Computed values

Crystal; Symmetry; Case; Method; ⟨d_NN⟩ [Å]; Slab thickness d between the centres of the outermost atoms [Å]; Shortest interatomic distance [Å]
Ti2Ni2GeSi; Pmn21, orthorhombic; (100) surface plane, 3.7 Å slab; GGA-PBEsol; 2.361; 2.374; 2.241
Al2CS; R3m, rhombohedral; (11-20) surface plane, 8.7 Å slab; GGA-PBE; 2.014; 7.383; 1.844